Calculated properties

Cd2SrGe2 [I4/mmm]
functional: r2SCAN
calculated energy band gap: 0.00 eV

IrMoB [P-62m]
functional: PBE
net spin moment: 0.00 Bohr magnetons per atom

double perovskite ReBa2NaO6
functional: r2SCAN
incompressibility: 94 GPa

CoSrO2 [Cmmm]
functional: r2SCAN
ΔH_f: -2.06 eV atom⁻¹

Li4H3 [P-3m1]
functional: r2SCAN, from the optical spectrum
free-carrier plasma energy: 3.16 eV

Al4CO4 [I-4]
functional: HSE06
calculated smallest direct gap: 4.94 eV

CaYIr4 [F-43m]
functional: r2SCAN
mass per unit volume: 13.96 g cm⁻³
decomposition energy (negative if stable): -2 meV atom⁻¹
cohesive energy: 6.50 eV atom⁻¹
DOS at E_F: 0.89 per eV per atom

BiZrSbS5 [Cm]
functional: r2SCAN+rVV10
mass per unit volume: 4.57 g cm⁻³
decomposition energy (negative if stable): 67 meV atom⁻¹
cohesive energy: 4.19 eV atom⁻¹

CrSnO2F [P4mm]
functional: r2SCAN+rVV10
ΔH_f: -2.10 eV atom⁻¹

Na2KB3O6 [C2/c]
functional: HSE06, on the structure from r2SCAN, of the electrons alone, at long wavelengths
refractive index from the HSE06 hybrid functional: 1.518
optical birefringence from the HSE06 hybrid functional: 0.110

Ga5CuMg [P4/mmm]
functional: r2SCAN
ΔH_f: -0.03 eV atom⁻¹

Rh2TaB2 [Cc]
functional: r2SCAN, from the Fermi surface
mean plasma frequency: 2.24 eV